Simulation summary

compound & symmetry & system & theory & remark & ¹⁷O A_iso [MHz] & ¹⁷O anisotropic hfi parameter (A∥ − a)/2 [MHz] \\
\hline
α-quartz SiO2 & P3221 & F on O's site next to Sn on Si's site, charge 0, spin 1/2, about C1 symmetry, nucleus: O with 2 Si at 1.62 to 1.63 Å, 2.75 Å from the atom with the most spin & r2SCAN on HSE06 geometries & in a test radical the isotropic part was over 25% off the all-electron value & -79.4 & -10.2 \\